Calculated properties

Crystal, System, Functional, Remark, Result
NH2 over fluorinated β-Ga2O3(010) bearing F at 2.9 nm⁻² in terminal and 8.7 nm⁻² in bridging sites, associative (non-dissociative) adsorption at 0.73 nm⁻², r²SCAN+rVV10, "the surface is metastable, as it has a lower form", distortion energy of the surface on adsorption 0.52 eV; adsorbate preparation energy 0.12 eV; interaction energy of the deformed adsorbate and surface -2.46 eV; change in nonlocal dispersion energy on adsorption -0.11 eV; change in zero-point vibrational energy on adsorption 0.15 eV; top harmonic vibrational wavenumber of the adsorbate 3554 cm^-1
"HCl on the aminated (001) surface of monoclinic HfO2, carrying 3.8 bridging NH2 and 3.8 bridging OH groups per nm²", associative (non-dissociative) adsorption at 0.95 nm⁻², r²SCAN+rVV10, "the surface is metastable, as it has a lower form; at best metastable, as a reacted form is lower in r2SCAN+rVV10", distortion energy of the surface on adsorption 0.07 eV; adsorbate preparation energy 0.04 eV; interaction energy of the deformed adsorbate and surface -0.45 eV; change in nonlocal dispersion energy on adsorption -0.12 eV; change in zero-point vibrational energy on adsorption 0.06 eV; top harmonic vibrational wavenumber of the adsorbate 2310 cm^-1
"(N,N'-diisopropylacetamidinato)copper dimer adsorbed on α-cristobalite SiO2(101) with 4.9 single silanols per nm²", associative (non-dissociative) adsorption at 0.61 nm⁻², r²SCAN+rVV10, -, distortion energy of the surface on adsorption 0.26 eV; adsorbate preparation energy 0.16 eV; interaction energy of the deformed adsorbate and surface -2.01 eV; change in nonlocal dispersion energy on adsorption -0.89 eV
SiMe3Cl adsorbed on amorphous Al2O3 with 7.2 OH per nm², associative (non-dissociative) adsorption at 0.90 nm⁻², r²SCAN+rVV10, "one small patch, and a learned potential made the glass; the surface is metastable, as it has a lower form; at best metastable, as a reacted form is lower in r2SCAN+rVV10", distortion energy of the surface on adsorption 0.09 eV; adsorbate preparation energy 0.03 eV; interaction energy of the deformed adsorbate and surface -0.83 eV; change in nonlocal dispersion energy on adsorption -0.41 eV
H2S adsorbed on Si(110)-(1×1)-H with monolayer H termination of the top Si atoms, associative (non-dissociative) adsorption at 0.80 nm⁻², r²SCAN+rVV10, -, distortion energy of the surface on adsorption 0.00 eV; adsorbate preparation energy 0.00 eV; interaction energy of the deformed adsorbate and surface -0.15 eV; change in nonlocal dispersion energy on adsorption -0.09 eV; change in zero-point vibrational energy on adsorption 0.03 eV; top harmonic vibrational wavenumber of the adsorbate 2703 cm^-1
MgCp2 adsorbed on bare bixbyite In2O3(111), associative (non-dissociative) adsorption at 0.56 nm⁻², r²SCAN+rVV10, "partly dissociated, with a bond stretched by over 18%", distortion energy of the surface on adsorption 0.53 eV; adsorbate preparation energy 1.79 eV; interaction energy of the deformed adsorbate and surface -4.30 eV; change in nonlocal dispersion energy on adsorption -0.59 eV
"AlMe3 adsorbed on hydroxylated anatase TiO2(001), with 4.7 terminal OH per nm²", "coverage 0.78 per nm², intact", r²SCAN+rVV10, "the real surface's reconstruction is left out; at best metastable, as a reacted form is lower in r2SCAN+rVV10", distortion energy of the surface on adsorption 0.30 eV; adsorbate preparation energy 0.37 eV; interaction energy of the deformed adsorbate and surface -2.04 eV; change in nonlocal dispersion energy on adsorption -0.28 eV
HexSH adsorbed on bare Ru(0001), associative (non-dissociative) adsorption at 0.99 nm⁻², r²SCAN+rVV10, "at best metastable, as a reacted form is lower in r2SCAN+rVV10", distortion energy of the surface on adsorption 0.10 eV; adsorbate preparation energy 0.08 eV; interaction energy of the deformed adsorbate and surface -2.48 eV; change in nonlocal dispersion energy on adsorption -0.76 eV
"tricarbonyl(2,3-dimethylbutadiene)ruthenium adsorbed on β-Si3N4(0001) with 6.0 NH2 and 6.0 NH per nm²", associative (non-dissociative) adsorption at 0.67 nm⁻², r²SCAN+rVV10, -, distortion energy of the surface on adsorption 0.01 eV; adsorbate preparation energy 0.01 eV; interaction energy of the deformed adsorbate and surface -0.63 eV; change in nonlocal dispersion energy on adsorption -0.41 eV
O3 adsorbed on TiN(111) with O occupying all sites of the next N layer, associative (non-dissociative) adsorption at 1.08 nm⁻², r²SCAN+rVV10, "an idealized termination; at best metastable, as a reacted form is lower in r2SCAN+rVV10; a bond of the surface opens", distortion energy of the surface on adsorption 2.88 eV; adsorbate preparation energy 1.56 eV; interaction energy of the deformed adsorbate and surface -8.03 eV; change in nonlocal dispersion energy on adsorption -0.05 eV; change in zero-point vibrational energy on adsorption 0.04 eV; top harmonic vibrational wavenumber of the adsorbate 934 cm^-1
"MoO2Cl2 adsorbate on a bare germanium (100) substrate, p(2×2) buckled-dimer surface", associative (non-dissociative) adsorption at 0.78 nm⁻², r²SCAN+rVV10, -, distortion energy of the surface on adsorption 0.66 eV; adsorbate preparation energy 1.56 eV; interaction energy of the deformed adsorbate and surface -3.75 eV; change in nonlocal dispersion energy on adsorption -0.34 eV; change in zero-point vibrational energy on adsorption 0.01 eV; top harmonic vibrational wavenumber of the adsorbate 1024 cm^-1